compound; space group; case; method; density of states within about 0.2 eV of the Fermi level [states/eV per atom]; energy relative to the unstrained cell [meV/atom]; mean in-plane stress, positive in tension [GPa]
trigonal NbTiMoS₆; P3m1, no. 156; (0001) biaxial strain, ε∥ = +2%, ε⊥ = 0; HSE06+D3(BJ); 0.271; 12.07; 5.242